First-principles data

| formula | symmetry | case | theory | result |
|---|---|---|---|---|
| monoclinic Pb2CdSeTe2(110) | C2/m, #12 | 8.3 Å thick layer | DFT (r2SCAN) | calculated smallest direct gap 1.651 eV |
| tetragonal CaTi2Ir2 | I4/mmm, #139 | - | OFR2 | density of states within about 0.4 eV of the Fermi level 0.723 states/eV per atom |